Computed values

Calculations on a recoiling C atom in C (Fd-3m) (bonded to 4 C, 184-atom cell at 0 K, kicked about 3° off [111], 3° from pointing at a bonded neighbour, on a line that passes 0.1 Å from the C atom 1.5 Å ahead, one trajectory after a recoil of 35.7 eV) with RPBE on r2SCAN geometries (remark: not checked against measurements) yield a highest potential energy of any trajectory frame, referenced to the ideal crystal of 27.54 eV.
With r2SCAN molecular dynamics, we obtain for a recoiling O atom in HfO2 (monoclinic baddeleyite structure, axes a < b < c, β = 99°, bonded to 4 Hf, 192-atom cell at 0 K, kicked along [0.99 -1 -0.94], 71° from pointing at a bonded neighbour, on a line that passes 0.1 Å from the O atom 3.6 Å ahead, one trajectory after a recoil of 14.3 eV) (remark: may be off, as a trajectory didn't conserve energy well) a potential energy relative to the perfect crystal at 313.74 fs of 8.90 eV, a potential energy relative to the perfect crystal at 467.49 fs of 7.54 eV and a potential energy relative to the perfect crystal at 703.73 fs of 7.14 eV.
With DFT (r2SCAN), we obtain for a recoiling O atom in magnesium oxide (Fm-3m, #225) (PKA coordinated by 6 Mg, 184-atom supercell, 0 K, recoil direction [0.59 -0.85 -1], 46° from the direction to a bonded neighbor, impact parameter 0.8 Å with the Mg atom 3.5 Å ahead, single trajectory, PKA energy 35.7 eV) (remark: not checked against measurements) a highest potential energy of any trajectory frame, referenced to the ideal crystal of 27.37 eV.
With r2SCAN molecular dynamics, we obtain for a recoiling C atom in silicon carbide (F-43m, #216) (29.7 eV PKA bonded to 4 Si, 184-atom supercell, 0 K, recoil along [-0.08 -1 -0.75], 33° from the direction to a bonded neighbor, impact parameter 0.5 Å relative to the C atom 3.0 Å ahead, single trajectory) a potential energy relative to the perfect crystal at 270.43 fs of 16.71 eV and a potential energy relative to the perfect crystal at 404.94 fs of 14.08 eV.
Calculations on a recoiling Si atom in silicon (Fd-3m, #227) (PKA coordinated by 4 Si, 144-atom supercell, 0 K, recoil direction [0.83 -0.98 -1], 5° from the direction to a bonded neighbor, impact parameter 0.2 Å with the Si atom 2.4 Å ahead, single trajectory, PKA energy 14.3 eV) with RPBE on r2SCAN geometries (remark: not checked against measurements) yield a highest potential energy of any trajectory frame, referenced to the ideal crystal of 10.26 eV.
With RPBE on r2SCAN geometries, we obtain for a recoiling N atom in silicon nitride (β-Si3N4, PKA off the threefold axes and bonded to 3 Si, 182-atom supercell, 0 K, recoil direction [-0.28 -0.4 0.68 1], 27° from the direction to a bonded neighbor, impact parameter 0.5 Å with the N atom 2.8 Å ahead, single trajectory, PKA energy 27.1 eV) (remark: not checked against measurements) a highest potential energy of any trajectory frame, referenced to the ideal crystal of 18.72 eV.
With r2SCAN molecular dynamics, we obtain for a recoiling N atom in AlN (P63mc) (wurtzite structure, bonded to 4 Al, 192-atom cell at 0 K, kicked about 3° off the line of one of its bonds, away from that neighbour, 68° from pointing at a bonded neighbour, 106° from the c axis, on a line that passes 1.4 Å from the N atom 4.1 Å ahead, one trajectory after a recoil of 22.6 eV) a potential energy relative to the perfect crystal at 26.63 fs of 14.78 eV, a potential energy relative to the perfect crystal at 38.9 fs of 15.82 eV, a potential energy relative to the perfect crystal at 58.54 fs of 17.41 eV, a potential energy relative to the perfect crystal at 89.65 fs of 17.53 eV, a potential energy relative to the perfect crystal at 129.98 fs of 15.63 eV and a potential energy relative to the perfect crystal at 195.15 fs of 15.08 eV.
Calculations on a recoiling N atom in disilicon dinitride oxide (sinoite phase, lattice parameters c < b < a, knock-on atom bound to 3 Si, supercell of 200 atoms at 0 K, launched with 17.2 eV in the [0.34 0.45 -1] direction, 51° from head-on toward a bonded neighbour, Si atom 1.1 Å ahead and 1.3 Å off the launch line, single run) with DFT (r2SCAN) (remark: not checked against measurements) yield a highest potential energy of any trajectory frame, referenced to the ideal crystal of 15.00 eV.
With r2SCAN molecular dynamics, we obtain for a recoiling O atom in Al2O3 (corundum structure, bonded to 4 Al, 190-atom cell at 0 K, kicked along [0.96 -1 0.04 0.74], 29° from pointing at a bonded neighbour, on a line that passes 0.8 Å from the O atom 2.6 Å ahead, one trajectory after a recoil of 46.9 eV) a potential energy relative to the perfect crystal at 2.84 fs of 7.28 eV, a potential energy relative to the perfect crystal at 3.81 fs of 13.62 eV, a potential energy relative to the perfect crystal at 5.93 fs of 18.19 eV, a potential energy relative to the perfect crystal at 8.52 fs of 14.87 eV, a potential energy relative to the perfect crystal at 12.81 fs of 18.99 eV and a potential energy relative to the perfect crystal at 19.08 fs of 25.61 eV.
Calculations on a recoiling As atom in GaAs (F-43m) (bonded to 4 Ga, 144-atom cell at 0 K, kicked about 3° off [111], 68° from pointing at a bonded neighbour, on a line that passes 2.1 Å from the Ga atom 4.2 Å ahead, one trajectory after a recoil of 11.9 eV) with HSE06 on r2SCAN geometries (remark: not checked against measurements) yield a highest potential energy of any trajectory frame, referenced to the ideal crystal of 11.01 eV.
Calculations on a recoiling O atom in silica (low-quartz structure, supercell of 180 atoms at 0 K, struck atom bound to 2 Si and launched with 22.6 eV along [0.45 0.55 -1 -0.62], 48° from the vector to a bonded atom, O at forward distance 4.5 Å and lateral offset 0.6 Å, one simulation) with r2SCAN molecular dynamics yield a potential energy relative to the perfect crystal at 311.69 fs of 11.07 eV.
Calculations on a recoiling Si atom in Ge1 Si1 (F-43m, #216) (4-fold coordinated by Ge, 144 atoms in the cell, 0 K, knock-on direction ≈3° from [111] and 3° from an outward bond vector, Ge atom 2.4 Å ahead and 0.1 Å off that line, one run with recoil energy 15.7 eV) with r2SCAN molecular dynamics yield a potential energy relative to the perfect crystal at 3.27 fs of 1.01 eV, a potential energy relative to the perfect crystal at 5.55 fs of 3.45 eV, a potential energy relative to the perfect crystal at 8.13 fs of 8.12 eV, a potential energy relative to the perfect crystal at 11.54 fs of 12.32 eV, a potential energy relative to the perfect crystal at 17.3 fs of 4.36 eV and a potential energy relative to the perfect crystal at 25.75 fs of 1.52 eV.